Computed values

| Formula | Symmetry | System | Theory | Remark | Result |
|---|---|---|---|---|---|
| diindium triselenide | P-3m1 | - | HSE06 + SOC | - | undoped carriers of each sign (600 K) 4.6e+17 per cm³; undoped carriers of each sign (900 K) 5.7e+18 per cm³ |
| CsNdS2 | P63/mmc | at 300 K | r²SCAN+rVV10 | - | lattice thermal conductivity within one 100 nm grain (a) 3.0 W/(m K); lattice thermal conductivity within one 100 nm grain (b) 3.0 W/(m K); lattice thermal conductivity within one 100 nm grain (c) 1.4 W/(m K) |
| Ca5SnSe6 | C2/m | at 300 K | r²SCAN+rVV10 | - | median free path (heat carriers) 46 nm; median speed (heat carriers) 2.3 km/s; median lifetime (heat carriers) 16 ps |
| Mg2HfO4 | Fd-3m | CB electrons | r²SCAN + SOC | - | Seebeck coefficient at 600 K (doping 1e+18 per cm³) -466 μV/K; Seebeck coefficient at 600 K (doping 1e+19 per cm³) -272 μV/K; Seebeck coefficient at 600 K (doping 1e+20 per cm³) -105 μV/K |
| NiRh2F12 | P-1 | at 300 K | r²SCAN+U+rVV10 | - | isochoric heat capacity 2.77 MJ/(m³ K) |
| Sr3P3N7 | P2/c | - | r2SCAN | - | highest polar longitudinal frequency 1169 cm-1 |
| vendidaite (Al2(SO4)(OH)3Cl·6H2O) | - | CB electrons | HSE06 + SOC | - | highest power factor over relaxation time (300 K) 2.9 ×10¹⁰ W/(m K² s); highest power factor over relaxation time (600 K) 8.2 ×10¹⁰ W/(m K² s); highest power factor over relaxation time (900 K) 15 ×10¹⁰ W/(m K² s) |
| BaSn3Te4 | Cmmm | hole transport | r²SCAN + SOC | The undoped crystal's own electrons and holes change the coefficient by 10 μV/K or more up to 10¹⁸ per cm³ at 600 K and up to 10¹⁹ at 900 K, and the second set's often at heavier doping and lower temperature too. Those values, of which some even have their sign reversed, hang on the gap, and on giving electrons and holes the same relaxation time. r2SCAN usually makes a gap too narrow. HSE06 gives these bands a gap of 0.41 eV | Seebeck coefficient at 300 K (doping 1e+18 per cm³) 198 μV/K; Seebeck coefficient at 300 K (doping 1e+19 per cm³) 97 μV/K; Seebeck coefficient at 300 K (doping 1e+20 per cm³) 103 μV/K; Seebeck coefficient at 300 K (doping 1e+21 per cm³) 52 μV/K |
| strontium aluminate | Ama2 | CB electrons | HSE06 + SOC | - | Seebeck coefficient at 900 K (doping 1e+18 per cm³) -534 μV/K; Seebeck coefficient at 900 K (doping 1e+19 per cm³) -337 μV/K; Seebeck coefficient at 900 K (doping 1e+20 per cm³) -155 μV/K |
| hexagonal molybdenum disilicide | - | at 300 K | r2SCAN | - | frequency below which heat is carried (50%) 126 cm-1; frequency below which heat is carried (90%) 271 cm-1 |
| FeNi3 | P63/mmc | - | r2SCAN | - | mean on site force constant (Fe) 153 N/m; mean on site force constant (Ni) 167 N/m |
| Bi2CuO4 | P4/ncc | at 300 K | r2SCAN | - | median free path (heat carriers) 56 nm; median speed (heat carriers) 1.8 km/s; median lifetime (heat carriers) 29 ps |